According to rVV10, a two-dimensional structure of SrBi2O4 (R-3m, No. 166) (1 layer) has a cleaving energy of 0.38 J/m^2.

At the DFT-r2SCAN level, a neutral phosphorus vacancy (V_P) (next to 2 Al and 2 In) in InAl2P2As (Cm, No. 8) (36-atom cell) shows a mean outward relaxation of the nearest neighbours around the defect of -0.158 angstrom and a maximum host-atom displacement Δr_max of 0.438 angstrom.

According to r2SCAN+rVV10, a neutral silicon vacancy (V_Si) in MnCo2Si (P4/mmm, No. 123) (32-atom cell) has a density of electronic states g(E) within roughly 0.4 eV on either side of the Fermi level of 0.477 states/eV per atom, a total spin magnetic moment of the cell of 36.05 Bohr magnetons and a maximum site-projected spin moment of 3.075 Bohr magnetons.

At the r2SCAN+SOC level, Sc6Si2C (Fm-3m, No. 225) shows a density of electronic states g(E) within roughly 0.4 eV on either side of the Fermi level of 0.887 states/eV per atom.

According to optPBE-vdW, a neutral silver vacancy (V_Ag) (12-fold site) in Ag4CuIn (P4/mmm, No. 123) (24-atom cell) has a density of electronic states g(E) within roughly 0.4 eV on either side of the Fermi level of 0.318 states/eV per atom.

At the HISS level, the (11-20) surface of Ag6Cu (R-3m, No. 166) (7.1 Å film) (remark: doubtful: it includes the strain energy of another functional's geometry) shows an E_surf of 0.95 J/m^2.

According to DFT-r2SCAN, the (110) surface of Sr2Sn2Bi (Cmmm, No. 65) (13.1 Å film) has a computed band gap Eg of 0.00 eV.

According to DFT-PBEsol, a (100) film of GdVO4 (about 7 Å thick, with S for the outermost O) has a magnetic moment of 1.17 Bohr magnetons per atom.

According to DFT-PBEsol, the (100) surface of Pr2Fe2O3Se2 (I4/mmm, No. 139) (3.9 Å film) has a density of electronic states g(E) within roughly 0.2 eV on either side of the Fermi level of 1.766 states/eV per atom, an electron spin polarization in an energy window around EF of 60.57 % and a maximum site-projected spin moment of 2.913 Bohr magnetons.

According to optB88-vdW, the (10-10) surface of Sc3Rh2PdGa3 (P-62m, No. 189) (18.6 Å film) (remark: doubtful) has a density of electronic states g(E) within roughly 0.2 eV on either side of the Fermi level of 0.690 states/eV per atom.

At the DFT-HSE06 level, a tantalum substitutional on molybdenum (Ta_Mo) (next to 1 Al, 3 Ti and 4 W) in TiW2Mo4Al (R-3m, No. 166) (1 in 16) shows a density of electronic states g(E) within roughly 0.4 eV on either side of the Fermi level of 0.639 states/eV per atom.

According to DFT-r2SCAN, a neutral carbon vacancy (V_C) (next to 3 Hf, 2 Nb and 1 Ta) in Hf3Ta2NbC6 (P-1, No. 2) (24-atom cell) has a mean outward relaxation of the nearest neighbours around the defect of 0.064 angstrom and a maximum host-atom displacement Δr_max of 0.098 angstrom.

According to DFT-r2SCAN, a neutral tantalum vacancy (V_Ta) in TaRh2Ni (I4/mmm, No. 139) (32-atom cell) has a density of electronic states g(E) within roughly 0.4 eV on either side of the Fermi level of 1.078 states/eV per atom.

According to DFT (LDA), the (001) surface of Ta4SiSe8 (F-43m, No. 216) (10.3 Å film) (remark: doubtful: it includes the strain energy of another functional's geometry) has an E_surf of 0.51 J/m^2.

At the PBEsol+DMFT level, a neutral oxygen vacancy (V_O) (next to 1 Bi and 2 Cu) in Cu2Bi5O12 (C2/m, No. 12) (38-atom cell) shows a largest persistent d-electron local moment in the paramagnet of 0.666 Bohr magnetons and a max. d-shell μ_inst of 0.974 Bohr magnetons.

At the TPSS level, a two-dimensional structure of tungsten ditelluride shows an ionisation energy of 4.78 eV.